orthorhombic palladium disulfide, sheet, 1 layer / r2SCAN (remark: doubtful: it includes the strain energy of another functional's geometry) / formation enthalpy -0.3 eV per atom
Zn2SSe (space group R3m) / PBEsol / formation enthalpy -0.7 eV per atom
HfTi2Nb3C6 (space group C2/m) / PBEsol / formation enthalpy -0.8 eV per atom
TiTaNbMo3 (space group Cmm2, orthorhombic) / LDA / formation enthalpy -0.1 eV per atom
ordered Mg0.5Zn0.5O (space group Pmn21, orthorhombic) / SevenNet-l3i5 (machine-learned potential) / formation enthalpy -2.0 eV per atom
lutetium pyrosilicate (space group C2/m, monoclinic) / MACE-MPA-0 (machine-learned potential) / formation enthalpy -3.5 eV per atom
spinel ZnIn2O4 (space group Fd-3m) / SevenNet-l3i5 (machine-learned potential) / formation enthalpy -1.5 eV per atom
ordered GaP0.8Sb0.2 (space group Imm2, orthorhombic) / MS2 (remark: doubtful: it includes the strain energy of another functional's geometry) / formation enthalpy -0.3 eV per atom
ordered GeS0.5Se0.5 (space group P21/m, monoclinic), sheet, 1 layer / rev-vdW-DF2 / formation enthalpy -0.2 eV per atom
Y2CN3Br (space group Cmmm, orthorhombic) / PBE / formation enthalpy -1.3 eV per atom
TiNbCN (space group P3m1, trigonal) / PBEsol / formation enthalpy -0.9 eV per atom
ordered Ge1.5Sn1.5N4 (space group C2, monoclinic) / PET-MAD-S 1.6 (machine-learned potential) / formation enthalpy 0.1 eV per atom